DFT results

When a Ga atom (bonded to 4 O; 2.88 Å from the defect) at interstitial H (charge -1; as H on metal; nearest metals Ga at 1.6 Å, Ga at 2.4 Å, Ga at 2.6 Å, Ga at 2.9 Å and Ga at 2.9 Å) in amorphous form of Ga2O3 is calculated with r²SCAN (remark: such values missed their lab check; a learned potential made the glass; the structure isn't a minimum in HSE06; usually not the lowest form at this charge), the nuclear quadrupole coupling constant C_Q of ⁷¹Ga is -21.5 MHz and the EFG tensor asymmetry is 0.79.